We ran r²SCAN+rVV10 on Ni_6/F-TiN(111) (full F layer on the next N sites) (lowest form found, unreacted with the surface) (remark: this method missed its lab check; a larger cell may hold a lower, longer shape; rests on an intact structure that is metastable against reacting with the surface; an idealized termination) and found that its binding energy per atom against isolated adatoms (positive if bound) is 1.37 eV, its energy to detach one atom as an isolated adatom is 2.33 eV, its energy per atom relative to the bulk metal is 2.26 eV, its binding energy per atom against free atoms (positive if bound) is 2.59 eV, its energy to split into adsorbed clusters of 4 and 2 atoms is 3.63 eV and its energy to split into adsorbed clusters of 3 and 3 atoms is 4.20 eV.

We ran RPBE on Re_2 cluster adsorbed on Mo(110) (lowest form found, unreacted with the surface) (remark: the same calculation in r2SCAN+rVV10 missed its lab check) and found that its binding energy per atom against isolated adatoms (positive if bound) is 0.03 eV, its energy to detach one atom as an isolated adatom is 0.05 eV, its energy per atom relative to the bulk metal is 1.15 eV and its binding energy per atom against free atoms (positive if bound) is 5.89 eV.

We ran r²SCAN+rVV10 on 5-atom Zn cluster on clean Ge(100), p(2×2) asymmetric-dimer reconstruction (lowest form found, unreacted with the surface) (remark: this method missed its lab check) and found that its binding energy per atom against isolated adatoms (positive if bound) is 0.28 eV, its energy per atom relative to the bulk metal is 0.15 eV, its binding energy per atom against free atoms (positive if bound) is 1.53 eV and its energy to split into adsorbed clusters of 3 and 2 atoms is 0.47 eV.

We ran PBEsol on Sn_4 cluster on the clean GaAs(110) surface (lowest form found, unreacted with the surface) (remark: the same calculation in r2SCAN+rVV10 missed its lab check; the flat form isn't level) and found that its binding energy per atom against isolated adatoms (positive if bound) is 0.33 eV, its energy to detach one atom as an isolated adatom is 0.62 eV and its energy to split into adsorbed clusters of 2 and 2 atoms is 0.68 eV.

When Ru_2 on H-terminated Si(100)-(2×1), one H per dimer atom (lowest form found, including any reaction with the surface) is calculated with rev-vdW-DF2 (remark: the same calculation in r2SCAN+rVV10 missed its lab check; an atom lies within the surface; the lowest form lies wholly beneath the top layer; it reacts with the surface, and a lower structure may well be missing), the binding energy per atom against isolated adatoms (positive if bound) is 0.42 eV and the energy per atom relative to the bulk metal is 1.53 eV.

When the In_5 cluster on a 1T-HfS2 monolayer (lowest form found, unreacted with the surface) is calculated with r²SCAN+rVV10 (remark: this method missed its lab check; a larger cell may hold a lower, longer shape), the binding energy per atom against isolated adatoms (positive if bound) is -0.20 eV, the energy to detach one atom as an isolated adatom is -0.35 eV, the binding energy per atom against free atoms (positive if bound) is 2.06 eV and the energy to split into adsorbed clusters of 3 and 2 atoms is -0.44 eV.

We ran PBEsol on Zn_5/θ-TaN(0001):NH (1 ML, on the next N sites) (lowest form found, unreacted with the surface) (remark: the same calculation in r2SCAN+rVV10 missed its lab check; a larger cell may hold a lower, longer shape; an idealized termination) and found that its binding energy per atom against isolated adatoms (positive if bound) is 0.45 eV, its energy to detach one atom as an isolated adatom is 0.70 eV, its energy per atom relative to the bulk metal is 1.00 eV and its binding energy per atom against free atoms (positive if bound) is 0.58 eV.

We ran PBEsol on 2-atom Nb cluster on a free-standing MoS2 monolayer with 1/16 of the top-layer S atoms removed (lowest form found, unreacted with the surface) (remark: the same calculation in r2SCAN+rVV10 missed its lab check; each separated part has a vacancy of its own; rests on an intact structure that is metastable against reacting with the surface; the flat form isn't level) and found that its binding energy per atom against isolated adatoms (positive if bound) is -0.22 eV and its energy to detach one atom as an isolated adatom is -0.44 eV.

When Nb_2 cluster on the clean RuO2(110) surface (lowest form found, including any reaction with the surface) is calculated with PBEsol (remark: the same calculation in r2SCAN+rVV10 missed its lab check; it reacts with the surface, and a lower structure may well be missing; the slab's magnetism may be an artefact), the binding energy per atom against isolated adatoms (positive if bound) is -0.12 eV and the energy per atom relative to the bulk metal is -2.64 eV.

We ran rev-vdW-DF2 on a cluster of 3 tungsten atoms on the (101) face of α-cristobalite SiO2 bearing 4.9 silicon-hydrogen bonds per square nanometer (lowest form found, unreacted with the surface) (remark: the same calculation in r2SCAN+rVV10 missed its lab check; rests on an intact structure that is metastable against reacting with the surface) and found that its binding energy per atom against isolated adatoms (positive if bound) is 3.40 eV, its energy per atom relative to the bulk metal is 4.94 eV and its binding energy per atom against free atoms (positive if bound) is 3.80 eV.

When a 5-atom Mn cluster on Ti(0001) (lowest form found, unreacted with the surface) is calculated with r²SCAN+rVV10 (remark: this method missed its lab check; a larger cell may hold a lower, longer shape; the slab's magnetism may be an artefact), the binding energy per atom against isolated adatoms (positive if bound) is 0.11 eV and the binding energy per atom against free atoms (positive if bound) is 3.19 eV.